First-principles data

Calculations on a regular Si-Si bond near the interface of SiO2 on Si0.5Ge0.5(001) strained to Si (1.6 Å into the Si0.5Ge0.5 from interface 1, total charge 0, reaction: Si-Si + HCl → Si-Cl + H-Si) with r2SCAN+rVV10 (remark: one path at one site in one model; not checked against measurements) yield an energy change of the reaction (products minus reactants) of 0.50 eV.
Calculations on an N dangling bond (backed by two Ga and one Al) near the interface of Si3N4 on the polar faces of Al0.25Ga0.75N (0.8 Å into the Al0.25Ga0.75N from interface 2, the N face, (000-1), of Al0.25Ga0.75N against Si3N4, total charge 0, reaction: N-H + H′2 → N-H′ + HH′) with r2SCAN (remark: one path at one site in one model; not checked against measurements) yield an energy change of the reaction (products minus reactants) of 0.00 eV.
Calculations on a regular Si-O bond near the interface of HfO2/SiO2 on Si0.75Ge0.25(001) strained to Si (1.7 Å into the amorphous SiO2 from interface 1, the upper (001) face of Si0.75Ge0.25 against SiO2, total charge 0, reaction: among the atoms of Si-O + H2, a step that breaks Hf-H and H-H and forms O-H and Si-H) with HISS (remark: one path at one site in one model; not checked against measurements) yield an energy change of the reaction (products minus reactants) of 2.02 eV.
With HISS, we obtain for an unbroken Si-O bond near the interface of monoclinic HfO2(001) on top of amorphous SiO2 (0.6 Å into the amorphous SiO2 from interface 1, total charge 0, reaction: Si-O + a free H atom → Si• + H-O) (remark: one path at one site in one model; the bonds that change differ from those named; not checked against measurements) an energy change of the reaction (products minus reactants) of 0.22 eV.
Calculations on a Ga DB backed by three N atoms near the interface of SiO2 with the polar faces of GaN (0.7 Å into the GaN from interface 1, the Ga face, (0001), of GaN against SiO2, total charge 0, reaction: among the atoms of Ga-H + HCl, a step that breaks Ga-H and O-H and forms Ga-Cl and H-H) with HSE06 (remark: one path at one site in one model; not checked against measurements) yield an energy change of the reaction (products minus reactants) of -0.09 eV.
Calculations on an ordinary Hf–O bond near the interface between the HfO2 film and the Si(001) surface (1.7 Å into the amorphous HfO2 from interface 1, the upper (001) face of Si against HfO2, total charge 0, reaction: among the atoms of Hf-O + HF, a step that breaks Si-O, O-Hf, O-H and Hf-F and forms Si-F, O-H and O-Hf) with r2SCAN (remark: one path at one site in one model; an end point may not be fully relaxed; not checked against measurements) yield an energy change of the reaction (products minus reactants) of 1.49 eV.
Calculations on a threefold-coordinated Ga with a dangling bond, bonded to two As and one O, near the interface of Al2O3 on the Ga-terminated GaAs(001) surface (0.8 Å into the GaAs from interface 1, the upper cation-terminated (001) face of GaAs against Al2O3, total charge 0, reaction: among the atoms of Ga-H + HF, a step that breaks Ga-H, Al-O, Al-O, O-Al and F-H and forms Ga-O, O-Al, O-Al, Al-F, Al-F, Al-O, Al-O and H-H) with HISS (remark: one path at one site in one model; the start was held apart, and is no minimum; the products have a lower arrangement; not checked against measurements) yield an energy change of the reaction (products minus reactants) of -1.19 eV.
Calculations on a Si dangling bond (three C back bonds) near the interface of SiO2 with the polar faces of 4H-SiC (0.8 Å into the 4H-SiC from interface 1, the Si face, (0001), of 4H-SiC against SiO2, total charge 0, reaction: Si• + H2S → Si-SH + H) with r2SCAN+rVV10 (remark: one path at one site in one model; the end is hardly a minimum; not checked against measurements) yield an energy change of the reaction (products minus reactants) of 1.55 eV.